V2Rh2In (I4/mmm, No. 139) by r²SCAN (remark: doubtful: the average over energy may be far from the value at the Fermi level itself, and can even change the other way) -> electronic density of states near the Fermi level (within about 0.4 eV) 0.747 states/eV per atom
Pt5SnP (P4/mmm, No. 123), neutral V_Pt (11-fold site), 28-atom cell by rev-vdW-DF2 -> electronic density of states near the Fermi level (within about 0.4 eV) 0.373 states/eV per atom
In2Se (P6_3/mmc, No. 194), neutral V_In, 24-atom cell by HSE -> electronic density of states near the Fermi level (within about 0.4 eV) 0.174 states/eV per atom
Y2GaSnGe (P2_1/m, No. 11) by HSE -> electronic density of states near the Fermi level (within about 0.4 eV) 0.402 states/eV per atom
LaSc3Zn4 (P4/mmm, No. 123), neutral V_Sc (site 2 of 3), 32-atom cell by GGA-PBEsol -> electronic density of states near the Fermi level (within about 0.4 eV) 0.912 states/eV per atom
Rh3Pt12Cu (P4/mmm) by r²SCAN -> electronic density of states near the Fermi level (within about 0.4 eV) 1.385 states/eV per atom, GH 81.53 GPa, Young's modulus (Voigt–Reuss–Hill average) 222.0 GPa, elastic stiffness coefficient c11 350.6 GPa, elastic stiffness coefficient c12 226.5 GPa, elastic stiffness coefficient c13 225.2 GPa
V7Al (Cmmm, No. 65), neutral Vac_V (next to 2 Al and 6 V), 32-atom cell by r²SCAN -> electronic density of states near the Fermi level (within about 0.4 eV) 1.219 states/eV per atom
T′-La4Ni3O8, As_O (site 1 of 3), 1 in 16 by r²SCAN (remark: doubtful: the cells may differ in a second way, such as a distortion that only some of them made, so their differences needn't come from the stated change) -> electronic density of states near the Fermi level (within about 0.4 eV) 0.155 states/eV per atom, spin polarisation near the Fermi level -26.30 %, M_tot per cell 4.402 Bohr magnetons, largest on-site spin moment 1.263 Bohr magnetons
HfTi2VSe8 (P2/m) by BEEF-vdW -> electronic density of states near the Fermi level (within about 0.4 eV) 0.426 states/eV per atom, spin polarisation near the Fermi level 54.51 %, largest on-site spin moment 1.326 Bohr magnetons
epsilon-Fe5Al8, Sn_Fe (12-fold site), 1 in 10 by r2SCAN+rVV10 -> electronic density of states near the Fermi level (within about 0.4 eV) 0.394 states/eV per atom, spin polarisation near the Fermi level -30.89 %, M_tot per cell 14.13 Bohr magnetons, largest on-site spin moment 2.091 Bohr magnetons
ordered Ta0.5Nb0.5MoC (P3m1, No. 156), neutral B_i, 24-atom cell by GGA-PBEsol -> electronic density of states near the Fermi level (within about 0.4 eV) 0.408 states/eV per atom
CaMgAl (C2/m, No. 12), neutral Mg_Al, 36-atom cell by HSE -> electronic density of states near the Fermi level (within about 0.4 eV) 0.446 states/eV per atom
La5Ru2 (P-1) by HSE -> electronic density of states near the Fermi level (within about 0.4 eV) 0.744 states/eV per atom
Zr3VTe8 (R-3m, No. 166), Sb_Te (next to 1 V and 2 Zr), 1 in 16 by rVV10 -> electronic density of states near the Fermi level (within about 0.4 eV) 0.528 states/eV per atom, spin polarisation near the Fermi level 31.98 %, M_tot per cell 2.31 Bohr magnetons, largest on-site spin moment 1.670 Bohr magnetons
CaZnIn (P31m, No. 157), Ga_Zn, 1 in 9 by BEEF-vdW -> electronic density of states near the Fermi level (within about 0.4 eV) 0.546 states/eV per atom
Au4CuSn3 (P-6m2, No. 187), Ni_Cu, 1 in 4 by r²SCAN -> electronic density of states near the Fermi level (within about 0.4 eV) 0.436 states/eV per atom
Ni2Ge (P-62m, No. 189) by SCAN+rVV10 -> electronic density of states near the Fermi level (within about 0.4 eV) 0.432 states/eV per atom
Ti8C5 (R-3m, No. 166) by BEEF-vdW -> electronic density of states near the Fermi level (within about 0.4 eV) 0.528 states/eV per atom
MgTiTa (P4/nmm, No. 129), Al_Mg, 25% Al by r2SCAN+SOC -> electronic density of states near the Fermi level (within about 0.4 eV) 0.893 states/eV per atom
Ir2CoAl3 (P4/mmm, No. 123), neutral Co_Ir, 24-atom cell by GGA-PBEsol -> electronic density of states near the Fermi level (within about 0.4 eV) 0.320 states/eV per atom, spin polarisation near the Fermi level 7.95 %, M_tot per cell 1.083 Bohr magnetons, largest on-site spin moment 0.330 Bohr magnetons
SrPtZn (P4/nmm), neutral Pt vacancy, 24-atom cell by GGA-PBEsol -> electronic density of states near the Fermi level (within about 0.4 eV) 0.447 states/eV per atom
SrCaBi6 (P4/mmm), Ba substituting for Sr, 1 in 4 by HSE12s (remark: doubtful) -> electronic density of states near the Fermi level (within about 0.4 eV) 0.489 states/eV per atom
Cu7GaSi2 (I4/mmm, No. 139) by r2SCAN+SOC -> electronic density of states near the Fermi level (within about 0.4 eV) 0.295 states/eV per atom
Sn4Bi2P (R-3m), neutral Sn interstitial, 28-atom cell by vdW-DF-C09 -> electronic density of states near the Fermi level (within about 0.4 eV) 0.405 states/eV per atom
BaAg2Bi2 (P-1, No. 2), Pb_Ag (6-fold site), 1 in 12 by HISS -> electronic density of states near the Fermi level (within about 0.4 eV) 0.249 states/eV per atom
Ta4Cr9 (R-3m) by GGA-PBEsol -> electronic density of states near the Fermi level (within about 0.4 eV) 0.897 states/eV per atom
TaNb2C3 (C2/m, No. 12), neutral V_Nb (site 3 of 3), 36-atom cell by r2SCAN+SOC -> electronic density of states near the Fermi level (within about 0.4 eV) 0.281 states/eV per atom
ordered Ge0.5Si2Sn0.5C2 (Cm, No. 8), neutral C_Si (4-fold site), 30-atom cell by HSE12 (remark: doubtful: the cells may differ in a second way, such as a distortion that only some of them made, so their differences needn't come from the stated change) -> electronic density of states near the Fermi level (within about 0.4 eV) 0.065 states/eV per atom
CrMnRuSb (F-43m, No. 216), neutral Mn_Sb, 32-atom cell by rMS-RPBEl -> electronic density of states near the Fermi level (within about 0.4 eV) 0.499 states/eV per atom, spin polarisation near the Fermi level 50.52 %, M_tot per cell 65.99 Bohr magnetons, largest on-site spin moment 3.982 Bohr magnetons
Pt2AuZn (P4/mmm, No. 123) by vdW-DF2 -> electronic density of states near the Fermi level (within about 0.4 eV) 0.383 states/eV per atom
V3Ir4Al8 (Pm-3m, No. 221), neutral Vac_V, 30-atom cell by GGA-PBEsol -> electronic density of states near the Fermi level (within about 0.4 eV) 0.610 states/eV per atom, spin polarisation near the Fermi level 47.24 %, M_tot per cell 9.06 Bohr magnetons, largest on-site spin moment 1.567 Bohr magnetons
SrMgCu2Ga2 (C2/m, No. 12), Zn_Mg, 1 in 4 by r²SCAN -> electronic density of states near the Fermi level (within about 0.4 eV) 0.354 states/eV per atom